Computed values

Formula & Symmetry & Functional & Remark & Result \\
\hline
IST (In$_{3}$SbTe$_{2}$) & P$\bar{3}$m1 & r2SCAN+rVV10 & - & permittivity at 633 nm (ε1) 13; permittivity at 633 nm (ε2) 22 \\
Y$_{3}$GdS$_{6}$ & P2$_{1}$/m & DFT-HSE06 & - & calculated least direct gap 1.85 eV \\
CaBiS2F & P4/nmm & DFT-HSE06 & - & calculated least direct gap 1.11 eV; calculated band gap with spin-orbit coupling 0.54 eV; calculated least direct gap with spin-orbit coupling 0.54 eV \\
PtNi$_{2}$CoSc$_{4}$ & R$\bar{3}$m & DFT-r2SCAN & - & field gradient Vzz (Co) 0.83 ×10²¹ V/m²; field gradient's asymmetry (Co) 0.00; quadrupole coupling size (Co) 8.43 MHz; highest NQR line (Co) 1.81 MHz; field gradient Vzz (Ni) -0.02 ×10²¹ V/m² \\
Ag$_{3}$Dy$_{2}$RbTe$_{5}$ & Cmcm & r2SCAN+rVV10 shifted to the HSE06 gap & - & refractive index at long wavelengths 2.90; electronic permittivity 8.42; refractive index at 589 nm 3.56; birefringence at long wavelengths 0.178; birefringence at 589 nm 0.282; onset of direct absorption at 1 per μm 2.06 eV \\
Zn4Ga4Al3 & P-1 & DFT-r2SCAN & - & unscreened plasma energy of free electrons 8.76 eV; least unscreened plasma energy over polarisations 7.59 eV; lowest plasmon 13.96 eV; plasmonic quality −ε1/ε2 at 633 nm 0.99; sunlight absorbed by an opaque piece 15 %; daylight through a 10 nm film 8 % \\
Ca$_{5}$NaO$_{6}$ & C2/m & DFT-r2SCAN & - & resistivity times mean free path along worst axis 38.7 ×10⁻¹⁶ Ω m²; spin polarisation of current -98 % \\
NpEuO$_{4}$ & R$\bar{3}$m & r2SCAN+U & - & mean Bader charge (Eu) 2.09 e; mean Bader charge (Np) 2.74 e; mean Bader charge (O) -1.21 e \\
Ca8Pt2Cu & Cm & DFT-r2SCAN & - & electrons per atom (filled shells, Pt 5d) 9.5; band centre from the Fermi level (filled shells, Pt 5d) -3.17 eV; electrons per atom (filled shells, Cu 3d) 9.9; band centre from the Fermi level (filled shells, Cu 3d) -2.77 eV \\
NaMo3O8 & C2/m & r2SCAN+U & - & calculated least direct gap 2.43 eV \\
ZnAuCuSc & F$\bar{4}$3m & DFT-r2SCAN & - & mean Bader basin volume (Sc) 10.3 Å³; mean Bader basin volume (Cu) 16.0 Å³; mean Bader basin volume (Au) 23.6 Å³; mean Bader basin volume (Zn) 14.0 Å³ \\
AuPd$_{2}$Te$_{3}$ & P$\bar{3}$m1 & DFT-r2SCAN & - & absorption of a small sphere in water (400 to 700 nm) 15 μm²/μm³; absorption of a small sphere in water (700 to 1350 nm) 3.1 μm²/μm³ \\
HgNiCl5 & C2/c & r2SCAN+U+rVV10 shifted to the HSE06 gap & - & calculated onset above band gap 0.08 eV; onset of direct absorption at 10 per μm 1.76 eV; direct absorption at 589 nm 10 per μm; efficiency of an ideal solar cell 0.5 μm thick by direct absorption 31.1 % \\
SnLi$_{4}$Sb$_{2}$ & R$\bar{3}$m & DFT-r2SCAN & - & hole mass (in the ab plane) 0.36 m_e; hole mass (along c) 0.64 m_e \\
CuSiO$_{3}$·H$_{2}$O dioptase & - & DFT-r2SCAN & - & electron density of states mass 16 m_e; effective density of conduction states at 300 K 1.7e+21 per cm³; distance to the next conduction band of its spin 0.00 eV; hole mass 9.5 m_e; hole density of states mass 5.5 m_e; effective density of valence states at 300 K 3.2e+20 per cm³ \\
C$_{6}$HCl$_{4}$NO$_{2}$ & P$\bar{1}$ & r2SCAN+rVV10 & - & energy above hull 383 meV/atom; cohesive energy 4.69 eV/atom; density 1.98 g/cm³ \\
In$_{5}$PtZr & P4/mmm & DFT-r2SCAN & - & colour CIELAB (L*) 80; colour CIELAB (a*) -2; colour CIELAB (b*) 0.00; colour CIELAB (C*) 2 \\
RbSH·H$_{2}$O & Cmc2$_{1}$ & r2SCAN+rVV10 shifted to the HSE06 gap & - & onset of direct absorption at 1 per μm 5.32 eV; calculated onset above band gap 0.45 eV; onset of direct absorption at 10 per μm 6.10 eV; direct absorption at 589 nm 0.00 per μm; efficiency of an ideal solar cell 0.5 μm thick by direct absorption 0.0 % \\
InIr$_{2}$Sr$_{2}$Si & P4mm & DFT-r2SCAN & - & bulk modulus 53 GPa \\
InTlH & P1 & r2SCAN+rVV10 & - & states at Fermi level with spin-orbit coupling 0.24 per eV per atom \\
Ni$_{2}$ZrSi$_{2}$ & I4/mmm & DFT-r2SCAN & - & unscreened plasma energy of free electrons 5.33 eV; least unscreened plasma energy over polarisations 4.67 eV; lowest plasmon 18.60 eV; sunlight absorbed by an opaque piece 46 %; daylight through a 10 nm film 33 %; width of hyperbolic range 0.00 eV \\
URbO$_{3}$F & P2$_{1}$/m & DFT-HSE06 & - & calculated least direct gap 3.90 eV; calculated band gap with spin-orbit coupling 3.42 eV; calculated least direct gap with spin-orbit coupling 3.42 eV \\
BaAu3Sn & P4/nmm & DFT-r2SCAN & - & interband ε2 (0.5 eV) 27; interband ε2 (0.75 eV) 24; interband ε2 (1 eV) 27; interband ε2 (1.25 eV) 21; interband ε2 (1.5 eV) 19; interband ε2 (2 eV) 12 \\
In$_{2}$Zr$_{4}$N & I4$_{1}$/amd & DFT-r2SCAN & - & quadrupole coupling size (N) 1.22 MHz; highest NQR line (N) 0.913 MHz \\
Ga$_{4}$HCl$_{6}$ & Pmn2$_{1}$ & r2SCAN+rVV10 & - & energy above hull 35 meV/atom; cohesive energy 3.03 eV/atom; density 3.15 g/cm³ \\
LuBaSi$_{4}$N$_{7}$ & P6$_{3}$mc & DFT-r2SCAN & - & field gradient Vzz (Ba) -0.174 ×10²¹ V/m²; field gradient's asymmetry (Ba) 0.00; quadrupole coupling size (Ba) 0.995 MHz; highest NQR line (Ba) 0.498 MHz; field gradient Vzz (Lu) -2.41 ×10²¹ V/m²; field gradient's asymmetry (Lu) 0.00 \\
Ir$_{3}$NiCa$_{2}$ & R$\bar{3}$m & DFT-r2SCAN & metallic, and in good metals electrons carry most of the heat & bulk over shear modulus 2.38; longitudinal sound speed 4.64 km/s; transverse sound speed 2.41 km/s; mean sound speed 2.69 km/s; Debye temperature 312 K; minimum lattice thermal conductivity 0.79 W/(m K) \\
Bi$_{2}$Y$_{5}$Sb$_{2}$ & Cmce & r2SCAN+rVV10 & - & volume 28.8 Å³ per atom \\
BiNa$_{2}$Cs$_{4}$P & P$\bar{6}$m2 & r2SCAN+rVV10 & - & hole mass (in the ab plane) 3.8 m_e; hole mass (along c) 3.8 m_e \\
GaWCo$_{2}$ & P4/mmm & DFT-r2SCAN & - & interband ε2 (3 eV) 21; interband ε2 (5 eV) 13 \\
CaMn$_{2}$P$_{4}$O$_{14}$ & P1 & r2SCAN+U & - & elastic constant (C45) 3.9 GPa; elastic constant (C46) -2.7 GPa; elastic constant (C56) -3.7 GPa \\
GaNi$_{2}$Sc$_{2}$ & C2/c & DFT-r2SCAN & - & resistivity times mean free path along worst axis 25.3 ×10⁻¹⁶ Ω m² \\